{"compound": "Zr3Ni2Pd2Sb4", "space_group": "Pm", "method": "r²SCAN", "C46 [GPa]": -1.5}
{"compound": "tetragonal In3ZnMg4Ba2", "space_group": "P-4m2", "method": "r²SCAN", "real part of the dielectric function at 633 nm": -1.6, "imaginary permittivity ε″ at 633 nm": 13}
{"compound": "tetragonal YAcAs2O8", "space_group": "I-4", "method": "r²SCAN shifted to the HSE06 gap", "refractive index in the long-wavelength limit": 1.86, "high-frequency relative permittivity": 3.45, "refractive index n (λ = 589 nm)": 1.88, "birefringence in the long-wavelength limit": 0.022, "birefringence at 589 nm": 0.024, "νd": 55}
{"compound": "monoclinic ZnHfCaSb3", "space_group": "P2_1/m", "method": "r²SCAN+rVV10", "⟨V_Bader⟩(Ca) [Å^3]": 14.9, "⟨V_Bader⟩(Hf) [Å^3]": 15.9, "⟨V_Bader⟩(Zn) [Å^3]": 16.6, "⟨V_Bader⟩(Sb) [Å^3]": 36.5}
{"compound": "orthorhombic GaZn14Mg", "space_group": "Amm2", "method": "r²SCAN", "plasma frequency [eV]": 7.44, "r.m.s. Fermi speed [×10⁵ m/s]": 12.0, "product of resistivity and mean free path [×10⁻¹⁶ Ω m²]": 11.5, "ωp,min [eV]": 6.58, "maximum Drude plasma frequency [eV]": 8.48, "product of resistivity and electron mean free path along the most favourable axis [×10⁻¹⁶ Ω m²]": 9.68}
{"compound": "CeAc3O6", "space_group": "R-3", "method": "r²SCAN+U", "electron mass m* in the basal (ab) plane [m_0]": 0.44, "electron effective mass along c [m_0]": 0.41}
{"compound": "BaSrNi2P2", "space_group": "P-3m1", "method": "r²SCAN", "local magnetic moment on Ni [Bohr magnetons]": 0.10}
{"compound": "RbV2O6H", "space_group": "C2/c", "method": "r²SCAN", "electron band mass [m_0]": 4.80}
{"compound": "rhombohedral SnPbF6", "space_group": "R-3", "method": "r²SCAN", "6s-projected electron count per Pb site in the occupied bands": 1.9, "mean energy of the filled lead 6s states measured from the valence band edge [eV]": -3.73, "6p-projected electron count per Pb site in the occupied bands": 0.6, "mean energy of the filled lead 6p states measured from the valence band edge [eV]": -3.18, "5s-projected electron count per Sn site in the occupied bands": 0.5, "mean energy of the filled tin 5s states measured from the valence band edge [eV]": -6.31}
{"compound": "monoclinic AgScS2O8", "space_group": "C2/m", "method": "r²SCAN", "electron band mass [m_0]": 3.30}
{"compound": "orthorhombic Pa2Se4Br", "space_group": "Ima2", "method": "r²SCAN+rVV10", "Fermi-level density of states [per eV per atom]": 0.25}
{"compound": "K3PaV2O8", "space_group": "C2/m", "method": "HSE", "calculated bandgap [eV]": 2.55}